DFT results

1. Eu2Pt (Fm-3m): DFT-HSE06 calculated energy gap 0.00 eV